Formula; Space group; System; Functional; Distance from the Ge atom to its nearest neighbour, F (charge +2) [Å]; Displacement of the Ge atom from the lattice site (charge +2) [Å]; Distance from the Ge atom to its nearest neighbour, F (charge 0) [Å]; Displacement of the Ge atom from the lattice site (charge 0) [Å]; Distance from the Ge atom to its nearest neighbour, F (charge -1) [Å]; Displacement of the Ge atom from the lattice site (charge -1) [Å]
rutile MgF₂; P4₂/mnm; germanium-on-magnesium substitution; DD-RSH-CAM; 1.77; 0.00; 2.16; 0.00; 2.21; 0.02